Compound; Symmetry; Functional; Remark; Result
Pt5HfMg4; P4/mmm, tetragonal; r²SCAN; elastically unstable; "second-order elastic constant C11 79.0 GPa; second-order elastic constant C12 158 GPa; second-order elastic constant C13 125 GPa; second-order elastic constant C33 167 GPa; second-order elastic constant C44 76.7 GPa; second-order elastic constant C66 77.8 GPa"
C13H16N2O2S; P-1, triclinic; r2SCAN+rVV10; -; "second-order elastic constant C11 17.2 GPa; second-order elastic constant C12 6.3 GPa; second-order elastic constant C13 17.6 GPa; second-order elastic constant C22 21.3 GPa; second-order elastic constant C23 10.5 GPa; second-order elastic constant C33 50.0 GPa"
Cu6Y2La; P6/mmm, hexagonal; r²SCAN; -; "second-order elastic constant C11 129 GPa; second-order elastic constant C12 89.5 GPa; second-order elastic constant C13 58.7 GPa; second-order elastic constant C33 86.4 GPa; second-order elastic constant C44 14.6 GPa"
Ca2WMoO6; P21/c; r2SCAN+U; -; "second-order elastic constant C44 72.7 GPa; second-order elastic constant C55 61.5 GPa; second-order elastic constant C66 105 GPa; second-order elastic constant C15 -1.9 GPa; second-order elastic constant C25 8.2 GPa; second-order elastic constant C35 -7.6 GPa"